Calculated properties

r2SCAN gives orthorhombic Mg2TiNb2In [Amm2] (m/n superlattice, m = 1, n = 1) a calculated bandgap energy of 0.0 eV.
PBEsol predicts that hexagonal Ti6AlSn [P-6m2] (m/n superlattice, m = 1, n = 1) has an electronic DOS in a window of about ±0.4 eV centered on the Fermi energy of 1.108 states/eV per atom, a G_VRH of 36.61 GPa, an E_Hill of 100.0 GPa, an ω_max(Γ) of the simulation cell of 289.8 1/cm, a ν (Hill average) of 0.366 and a longitudinal wave velocity of the polycrystalline aggregate of 5.688 km s⁻¹.
PBEsol predicts that monoclinic Ge2SeTe [Pm] (remark: doubtful: it includes the strain energy of another functional's geometry) has a formation energy of -0.1 eV/atom.
LDA gives orthorhombic Pt4CuAl3 [Pmmm] an electronic DOS in a window of about ±0.4 eV centered on the Fermi energy of 0.289 states/eV per atom.
WC gives SnGeSTe [R3m] (remark: doubtful: it includes the strain energy of another functional's geometry) a formation energy of -0.3 eV/atom.
LDA predicts that monoclinic AuMnS2 [P2/c] has a calculated bandgap energy of 0.0 eV.
EAM (force field) gives TiAg3 [Pmmn] a Debye characteristic temperature from elastic data of 247.1 K.
PET-OMat-S (machine-learned potential) predicts that tetragonal Zr4SiGe [P4/mbm] (m/n superlattice, m = 2, n = 2) has a cell volume per atom of 20 A^3/atom.
HSE06 gives tetragonal ZrO2 an electron effective mass of 0.79 mₑ.
PBEsol gives orthorhombic Mn2NiPdAl4 [Pmmm] (m/n superlattice, m = 1, n = 1) a cell volume per atom of 13 A^3/atom.
r2SCAN gives rhombohedral Mo4C3 [R-3m] an electronic DOS in a window of about ±0.4 eV centered on the Fermi energy of 0.539 states/eV per atom.
r2SCAN gives rhombohedral Hf3Nb3Si2 [R32] (m/n superlattice, m = 1, n = 1) a calculated bandgap energy of 0.0 eV.